[HSE06 ΔSCF on r2SCAN+rVV10 geometries] OH-terminated α-cristobalite SiO2(101) bearing 4.9 single Si–OH groups per square nanometer, C atom (in C4H13N2Si; bonded to 3 H and N; one of 4 alike) of the adsorbed product of the step O-H* + SiH(NMe2)3 → O-SiH(NMe2)2* + HNMe2, adsorbed at an areal density of 0.61/nm² (remark: its lab check passed, but had no case like this; the product may have lower forms): core-level C 1s binding energy (from the vacuum level of the adsorbate-free surface, calibrated to one measured line) = 291.23 eV